Simulation summary

Formula & System & Functional & Remark & Result \\
\hline
an N vacancy with added 2 H near the interface of Si3N4 on Si(001) & 0.3 Å into the amorphous Si3N4 from interface 1 & HISS & one site in one model; the defect moves or rebonds away from this site; not checked against measurements & total binding energy with respect to 2 isolated H atoms (positive = stable), with the charge state held at -1 6.91 eV; binding energy relative to 2 free H atoms (positive if bound), Fermi level at the CBM of Si 6.91 eV \\
O vacancy with 2 H atoms added near the interface between SiO$_{2}$ and the polar faces of Al$_{0.25}$Ga$_{0.75}$N & Al$_{0.25}$Ga$_{0.75}$N(0001) metal face/a-SiO$_{2}$ interface 1, 1.0 Å into the SiO$_{2}$ & HSE06 hybrid DFT & one site in one model; not checked against measurements & total binding energy with respect to 2 isolated H atoms (positive = stable), with the charge state held at +1 5.01 eV; total binding energy with respect to 2 isolated H atoms (positive = stable), with the charge state held at 0 5.94 eV; binding energy w.r.t. 2 gas-phase H atoms (positive when bound), Fermi level at the conduction band edge of Al$_{0.25}$Ga$_{0.75}$N 5.94 eV \\
V_O–2H complex near the interface of a-Al$_{2}$O$_{3}$ on a-SiO$_{2}$ & 5.2 angstroms inside the Al$_{2}$O$_{3}$ (amorphous) from interface 1 & HSE06 hybrid DFT & one site in one model; a nearby site is lower; a lower state of another sort isn't counted; includes a wider rearrangement of the stack; a lower structure may be missing; not checked against measurements & total binding energy with respect to 2 isolated H atoms (positive = stable), with the charge state held at +2 5.90 eV; E$_{b}$ relative to 2 free H atoms (positive if bound), E$_{F}$ at midgap of a-Al$_{2}$O$_{3}$ 5.90 eV \\
near-interface Si vacancy bearing 2 H atoms in the Si$_{2}$N$_{2}$O/Si(001) stack & d$_{int}$ = 3.5 Å (in Si, from interface #1) & HSE06 hybrid DFT & one site in one model; a nearby site is lower; a lower state of another sort isn't counted; a broken-symmetry spin state; an unsure charge correction; not checked against measurements & total binding energy with respect to 2 isolated H atoms (positive = stable), with the charge state held at +2 8.13 eV \\